Calculated properties

When Na2CaNI (P4/mmm) (uniaxial strain ∥ [100]: +1.5%) is calculated with PBE+D2, the strain energy is 0.833 meV atom⁻¹ and the uniaxial stress (tension positive) is 0.858 GPa.
When Zn5STe4 (R3m) (-1.2% biaxial strain in the (0001) plane) is calculated with Stillinger-Weber (force field), the strain energy is 3.411 meV atom⁻¹ and the average in-plane stress (tensile positive) is -1.815 GPa.
We ran GFN1-xTB (tight binding) on Ge3Si (P-4m2) (+2% uniaxial strain along [001]) and found that its strain energy is 2.168 meV atom⁻¹ and its uniaxial stress (tension positive) is 1.488 GPa.
When Mg2GeSnO6 (Cc) (+0.5% biaxial strain in the (100) plane) is calculated with MACE-MPA-0 (machine-learned potential), the strain energy is 0.298 meV atom⁻¹ and the average in-plane stress (tensile positive) is 0.722 GPa.
We ran PBE+D3 on SiO2 (Ima2) (+1.5% biaxial strain in (001), no Poisson relaxation) and found that its strain energy is 2.627 meV atom⁻¹ and its average in-plane stress (tensile positive) is 1.882 GPa.
When ordered Sn0.25Ge0.375Si0.375 (Cm) (under uniaxial strain of +1.6% in the [001] direction, other dimensions fixed) is calculated with GFN1-xTB (tight binding), the strain energy is 2.063 meV atom⁻¹ and the uniaxial stress (tension positive) is 1.641 GPa.
We ran PET-OMAD-S (machine-learned potential) on ScInSe3 (I-4m2) (biaxial ε∥ = -1.5%, (001) plane) and found that its strain energy is 4.320 meV atom⁻¹ and its average in-plane stress (tensile positive) is -1.836 GPa.
When InGaScAlO6 (Cm) (+1.2% biaxial strain in the (001) plane) is calculated with MACE-MPA-0 (machine-learned potential), the strain energy is 3.069 meV atom⁻¹ and the average in-plane stress (tensile positive) is 3.309 GPa.
When Sc5InN6 (C2/m) (+1% biaxial strain in (001), no Poisson relaxation) is calculated with SevenNet-l3i5 (machine-learned potential), the strain energy is 3.243 meV atom⁻¹ and the average in-plane stress (tensile positive) is 4.287 GPa.
When ordered Sn0.25Si0.75O2 (C2/m) (uniaxial strain ∥ [010]: -1%) is calculated with rigid-ion Morse (force field), the strain energy is 1.036 meV atom⁻¹ and the uniaxial stress (tension positive) is -3.690 GPa.
When HfSSe (P3m1) (uniaxial strain ∥ [0001]: +1.5%) is calculated with optB88-vdW, the strain energy is 0.630 meV atom⁻¹ and the uniaxial stress (tension positive) is 0.503 GPa.
When InGaAl4As6 (C222) (biaxial ε∥ = +1.2%, (001) plane) is calculated with PET-MAD-S 1.6+D3(BJ) (machine-learned potential), the strain energy is 1.997 meV atom⁻¹ and the average in-plane stress (tensile positive) is 1.134 GPa.